DFT results

| Crystal | Symmetry | Method | me* along b [mₑ] | Electron effective mass me* at 5° from a [mₑ] | Electron effective mass along a direction 5° from the reciprocal axis c* [mₑ] |
|---|---|---|---|---|---|
| K3La2YSe6 | C2/m | r2SCAN+rVV10 | 0.59 | 0.60 | 0.71 |